According to r2SCAN+rVV10, w-Al₀.₆₇Sc₀.₃₃N with 8.33% P on the anion sublattice (stress-free, one quasi-random Al32Sc16P4N44 cell) has a mean Born effective charge of P, ⊥ c of -2.14 e and an average Born effective charge of P, ∥ c of -2.98 e.